Simulation summary

Task: estimate the r2SCAN result for an O atom (bonded to 4 In; 3.39 Å from the defect) at an O vacancy (charge 0; the missing O was bonded to 1 In, 1 Ga and 1 Zn; nearest metals Ga at 1.5 Å, Zn at 1.8 Å, In at 1.8 Å, In at 3.4 Å and Zn at 3.4 Å) in amorphous InGaZnO<sub>4</sub> quenched at 3 K/ps (remark: not checked against measurements; a learned potential made the glass; with the core hole its sign may differ).
Answer: initial-state oxygen 1s core-electron binding energy minus its mean value in the film without defects -0.13 eV and initial-state O 1s core-level shift (CLS) from the same atom's binding energy in the pristine structure -0.01 eV

Q: What does r2SCAN give for an O atom (bonded to 4 In; 3.32 Å from the defect) at an O vacancy (charge 0; the missing O was bonded to 4 In; nearest metals In at 2.0 Å, In at 2.1 Å, In at 2.3 Å, In at 2.4 Å and In at 3.5 Å) in indium zinc oxide (amorphous, 5 In per 1 Zn) (remark: not checked against measurements; a learned potential made the glass; it may ionize in a larger cell; with the core hole its sign may differ)?
A: The initial-state oxygen 1s core-electron binding energy minus its mean value in the film without defects is -0.06 eV and the initial-state O 1s core-level shift (CLS) from the same atom's binding energy in the pristine structure is -0.05 eV.

Q: What does r2SCAN give for an O atom (bonded to 1 In and 2 Ga; 3.46 Å from the defect) at interstitial H (charge +1; as a hydroxyl; nearest metals Ga at 2.4 Å, Ga at 2.5 Å, In at 2.6 Å, In at 2.9 Å and In at 3.1 Å) in amorphous In-Ga oxide (In:Ga = 1:2) (remark: not checked against measurements; a learned potential made the glass; without the cell's charged background, about 0.2 eV higher per unit of positive charge; with the core hole its sign may differ)?
A: The initial-state oxygen 1s core-electron binding energy minus its mean value in the film without defects is 0.44 eV and the initial-state O 1s core-level shift (CLS) from the same atom's binding energy in the pristine structure is 0.42 eV.

Task: estimate the r2SCAN result for an O atom (neighbours Ga at 1.93 Å (which has 4 O), Ga at 1.96 Å (4 O), Ga at 1.99 Å (4 O), In at 2.44 Å (4 O); 2.37 Å from the defect) at an O vacancy holding two H (charge 0; as two H on metals; the missing O was bonded to 2 In and 1 Ga; nearest metals In at 1.8 Å, Ga at 1.8 Å, In at 2.3 Å, Ga at 3.1 Å and Ga at 3.2 Å) in a-In–Ga–Zn–O with cation ratio In:Ga:Zn = 1:3:2 (remark: not checked against measurements; a learned potential made the glass; with the core hole its sign may differ).
Answer: initial-state oxygen 1s core-electron binding energy minus its mean value in the film without defects 0.61 eV and initial-state O 1s core-level shift (CLS) from the same atom's binding energy in the pristine structure 0.51 eV